First-principles data

formula & case & theory & remark & result \\
\hline
Ta at a Σ = 13 (31$\bar{4}$0)[0001] symmetric tilt GB in hexagonal close-packed Ru & one solute per 0.83 nm² of boundary area & r2SCAN meta-GGA & not checked against measurements; the host has moments that may be an artifact & ΔE$_{seg}$,FS from substitutional bulk Ru, solute in as-cleaved position, negative if bound -0.31 eV \\
W segregated to the coincidence interface between Ru(0001) and Ta-terminated TaN(0001) in the WC structure & solute coverage 1 atom per 1.01 nm², 16:13 coincidence cell, 13.9° rotation, TaN strained 2.2% and 2.2% & r2SCAN meta-GGA & not checked against measurements; an idealized interface, with no sites tried inside the TaN; the host has moments that may be an artifact; the conductor would break within itself first & surface segregation energy, substitutional solute in bulk Ru to the TaN fracture surface, negative if bound 1.67 eV \\